We ran r2SCAN on Pt3Y5 (space group P6_3/mcm, #193) and found that its ΔHf is -1.0 eV/atom.
When Au5PmZn (space group I-4m2, #119) is calculated with r2SCAN, the ΔHf is -0.5 eV/atom.
When AcAlGe (space group P-6m2, #187) is calculated with r2SCAN, the V/N is 26 Å3/atom.
We ran r2SCAN on FeO8RbTi3 (space group Cm, #8) and found that its ΔHf is -2.9 eV/atom.